First-principles data

We ran PBEsol+DMFT at 600 K on KCr4O8 (I4/m) (double counting: following, kelvin: 600) and found that its share of the density of states projected onto magnetic ions at the poorer gap edge in dynamical mean-field theory (0 if there is no gap or a wide band sets it) is 0.0 %.